Task: estimate the DFT (r2SCAN) result for tetragonal AlB₂Hf₂Rh₅ (P4/mbm).
Answer: real permittivity ε′ at 633 nm 5.0 and imaginary part of the relative permittivity at 633 nm 19